DFT results

With dielectric-dependent range-separated hybrid r²SCAN, we obtain for substitutional defect Cl_Se in an unsupported 1T-ZrSe2 sheet one monolayer thick a most stable charge with Fermi level in mid gap of 1 e, a highest stable charge of 1 e and a lowest stable charge of 0.00 e.
Calculations on an adatom of Ni on free-standing monolayer 1T-ZrS2 with rev-vdW-DF2 yield a most stable charge with Fermi level in mid gap of 0.00 e.